DFT results

Compound	Space group	Case	Theory	Remark	Surface energy [J/m2]
hexagonal Ni$_2$Ca(10-10) slab	P6$_3$/mmc	4.3-Å-thick slab	PBEsol	-	1.16
monoclinic IrSbP(001) slab	P2$_1$/c	8.6-Å-thick slab	PET-OMat-S (machine-learned potential)	-	1.15
tetragonal MoWTa$_4$(110) slab	P4/mmm	6.8-Å-thick slab	PBEsol	-	2.94
In4GaAs5	I-4	(100) surface, 4.7 Å film	LDA	doubtful: it includes the strain energy of another functional's geometry	0.95
monoclinic Mo$_7$V$_5$(100) slab	C2/m	19.4-Å-thick slab	PET-OMAD-S (machine-learned potential)	-	2.94
Cd4HgO5	I4/m	(001) surface, 4.7 Å film	PBEsol+D3(BJ)	doubtful: it includes the strain energy of another functional's geometry	1.18
rhombohedral HfMgAs$_2$(11-20) slab	R-3m	7.6-Å-thick slab	PBEsol	-	1.10
tetragonal Au$_3$RhHf$_2$(110) slab	P4mm	4.9-Å-thick slab	TM	doubtful: it includes the strain energy of another functional's geometry	1.76
monoclinic Cd$_5$S$_2$Se$_2$Te(010) slab	Cm	6.4-Å-thick slab	HSE06	-	0.34
K2Mg2Si2O7	P-31m	(10-10) surface, 4.4 Å film	PBEsol	-	0.88
rhombohedral NbTa$_2$HfC$_4$(11-20) slab	R3m	7.9-Å-thick slab	PBEsol	-	3.63
tetragonal IrFe$_2$Zr$_3$(110) slab	P4/mmm	9.0-Å-thick slab	PBEsol	-	1.97
monoclinic Ni$_2$Zr$_5$(001) slab	C2/c	9.3-Å-thick slab	r2SCAN	-	1.74
FeCo4Ni4	I4/mmm	(001) surface, 5.2 Å film	r2SCAN+rVV10	doubtful: it includes the strain energy of another functional's geometry	2.85
orthorhombic Sn$_2$Se$_3$(001) slab	Pnma	21.4-Å-thick slab	optB86b-vdW	doubtful: it includes the strain energy of another functional's geometry	0.23
tetragonal AlCoTa$_4$(101) slab	P4/mcc	7.8-Å-thick slab	mBEEF	doubtful: it includes the strain energy of another functional's geometry	2.63